SiSe₂ (P6₃/mmc, no. 194) by rVV10 => formation enthalpy 0.11 eV atom⁻¹; vs experimental value: SiSe2 (phase not stated): formation enthalpy = -177.6 kJ/mol (single crystal, 298.15 K, fluorine combustion calorimetry)